Calculated properties

Calculations on FePd₂Au in R3̄m with PET-OMat-S (machine-learned potential) (remark: without LO-TO splitting) yield a highest phonon wavenumber at q = 0 (without LO–TO splitting) of 256 cm^-1.
Calculations on Ni2AuCuSn4 in P-3m1 with PBEsol yield an enthalpy of formation of -0.2 eV atom⁻¹.
Calculations on Cu8Sn in I4/mmm with r²SCAN yield an enthalpy of formation of 0.0 eV atom⁻¹.
Calculations on O3-sodium cobalt oxide in R3̄m (uniaxial strain ∥ [11̄00]: -1%) with WC (remark: doubtful) yield a directionally averaged hole effective mass (harmonic mean) of 4.308 m₀.
Calculations on PbCdSn₂Se₄ in Fmmm with LDA yield a near-Fermi-level density of states (DOS, window half-width ≈ 0.4 eV) of 0.110 states/eV per atom.
With PBEsol, we obtain for W4IrRhAl6 in P-3m1 a calculated band gap of 0.0 eV.
With evGW0@r²SCAN, we obtain for Cs₃H₂F in Cmcm a calculated minimum direct energy gap of 5.384 eV and a median energy of optical transitions of 14.01 eV.
With PBEsol, we obtain for NbCr6Mo in P4/mmm an average volume per atom of 12 A^3/atom.
With vdW-DF-C09, we obtain for Sc₂RuPt in Fm3̄m a calculated band gap of 0.0 eV.
Calculations on Pt₂CuAl in P2/m with HSE06 (remark: doubtful: it includes the strain energy of another functional's geometry) yield an enthalpy of formation of -0.6 eV atom⁻¹.
Calculations on MoReS₂Te₂ in Imm2 with rev-vdW-DF2 yield a near-Fermi-level density of states (DOS, window half-width ≈ 0.4 eV) of 0.430 states/eV per atom.
Calculations on Rh₇Co in I4/mmm with PBEsol yield a total magnetic moment per atom of 0.0 μ_B/atom.
Calculations on Nb₅Pt₂ in I4/mmm with PBEsol yield an average volume per atom of 17 A^3/atom.
Calculations on Ta₂SnS₂Se₄ in P3m1 with PET-OMat-S (machine-learned potential) (remark: doubtful: it includes the strain energy of another functional's geometry) yield an enthalpy of formation of -0.6 eV atom⁻¹.
With vdW-DF-cx, we obtain for Hf₃ZrO₈ in I4̄2m (under biaxial strain of +2% in the (001) plane) an electron effective mass m* of 0.81 m₀.
Calculations on Zr₂Ti₂Ag in Cmmm with HSE06 yield a near-Fermi-level density of states (DOS, window half-width ≈ 0.2 eV) of 0.772 states/eV per atom.
With TM, we obtain for LaCoSi in P4/nmm an enthalpy of formation of -0.7 eV atom⁻¹.
Calculations on Ag₂AlGaS₂Te₂ in C2 with GW (G₀W₀@HSE06) yield a calculated minimum direct energy gap of 2.141 eV.
Calculations on Rb₂K₂Zn₂SnSi in Amm2 with vdW-DF-cx (remark: doubtful: it includes the strain energy of another functional's geometry) yield an enthalpy of formation of -0.1 eV atom⁻¹.
With OFR2, we obtain for MnCu₄In in F4̄3m (parallel spin alignment) a total magnetic moment per atom of 0.7 μ_B/atom.
With PBEsol, we obtain for Zn8AlGa in C2/m (-1% biaxial strain in the (001) plane) a near-Fermi-level density of states (DOS, window half-width ≈ 0.2 eV) of 0.290 states/eV per atom and an average in-plane stress (σxx + σyy)/2 (tensile > 0) of -1.435 GPa.
With r²SCAN, we obtain for Mo3GaC2 in P63/mmc a near-Fermi-level density of states (DOS, window half-width ≈ 0.4 eV) of 0.654 states/eV per atom.
Calculations on MnFe5Ga4 in P4/mmm with PBEsol yield a theoretical density of 8.938 g/cc, an average nearest-neighbour interatomic distance of 2.446 angstrom, a unit-cell edge length a of 2.829 angstrom, a c lattice constant of 14.23 angstrom and an average distance from the Fe site to its first coordination shell of 2.538 angstrom.
With evGW0@r²SCAN, we obtain for Cs₂SrSnGeSe₄ in Cm a calculated minimum direct energy gap of 1.976 eV.